Q: What does DFT (r2SCAN) give for Tm(SO4)(OH) [P21/c, #14] (at a temperature of 600 K)?
A: The anharmonic phonon linewidth as a percentage of phonon frequency (weighted by heat capacity) is 4.2.

Task: estimate the DFT (r2SCAN) result for Nb3V3Ir2 [R32, #155].
Answer: iridium electric field gradient (Vzz) -0.22 ×10²¹ V/m², EFG asymmetry parameter η at the Ir site 0.00, Ir quadrupolar coupling constant CQ (absolute value) 4.26 MHz and maximum iridium nuclear quadrupole resonance (NQR) frequency 2.13 MHz

Task: estimate the r2SCAN+rVV10 result for As2SO6 [P21212, #18].
Answer: 1D u_rms(As) at 0 K 0.044 angstrom, 1D u_rms(S) at 0 K 0.049 angstrom and 1D u_rms(O) at 0 K 0.068 angstrom

Q: What does r2SCAN with HSE06 band edges give for Hf on the Lu site (HfLu) in Lu4Hf3O12 [P-1, #2] (2i site at (0.39, 0.7, 0.87), under the growth conditions most favorable for the defect) (remark: further charges may be stable)?
A: The defect formation energy at mid-gap is -1.31 eV.

Task: estimate the PBE0 result for hexagonal close-packed thulium.
Answer: lattice parameter along the a axis 3.550 angstrom and unit-cell parameter c 5.715 angstrom
Experiment gives it a = 3.54 Å (hexagonal).

Task: estimate the DFT (r2SCAN) result for Cu2CoSiS4 [I-42m, #121].
Answer: critical temperature for antiferromagnetic order 29 K and MFA critical temperature Tc 73 K

Task: estimate the DFT (r2SCAN) result for SrCa2LaPt [P4/mmm, #123].
Answer: lanthanum electric field gradient (Vzz) -8.48 ×10²¹ V/m², La quadrupolar coupling constant CQ (absolute value) 42.3 MHz and maximum lanthanum nuclear quadrupole resonance (NQR) frequency 9.06 MHz

Q: What does HSE06 + spin-orbit coupling give for LaTeCl [P4/nmm, #129]?
A: The S_undoped(600 K) with DOS scattering is -559 uV/K and the S_undoped(900 K) with DOS scattering is -431 uV/K.

Task: estimate the r2SCAN with HSE06 band edges result for a Sn dopant on a Bi site (SnBi) in monoclinic bismuth oxide (Wyckoff position 4e (0.02, 0.18, 0.36), at the chemical potential limit most favorable to the defect).
Answer: E_form at the VBM (q = +1) -0.70 eV

Q: What does r2SCAN+rVV10 shifted to the HSE06 gap give for CsI2 [C2/m, #12]?
A: The direct absorption coefficient at 589 nm is 51 per μm.

Task: estimate the DFT (r2SCAN) result for Sc6Al2N [Fm-3m, #225] (remark: without LO-TO splitting).
Answer: top zone-centre optical mode 477 cm^-1

Q: What does r2SCAN with HSE06 band edges give for an Al dopant on a Zr site (AlZr) in Ca2ZrTiSi2O10 [P-1, #2] (Δμ at the growth limit of lowest defect ΔHf)?
A: The defect formation energy at mid-gap is 0.78 eV.